compound & symmetry & method & result \\
\hline
Ag3VSe4 & P-43m & DFT-r2SCAN & E$_{g}$ (r2SCAN, no SOC) 0.79 eV \\
CrMnSi$_{2}$ & P2$_{1}$ & DFT-r2SCAN & DOS at the Fermi level 0.20 per eV per atom \\
CaS$_{2}$ & I4/mcm & DFT-r2SCAN & in-plane (ab) electron effective mass 0.45 mₑ; effective mass of electrons along the crystallographic c axis 2.4 mₑ \\
Sc$_{6}$Ir$_{7}$Al$_{16}$ & Fm$\bar{3}$m & DFT-r2SCAN & DOS at E$_{F}$ with SOC 0.39 per eV per atom; atomization energy per atom with SOC 5.30 eV atom⁻¹ \\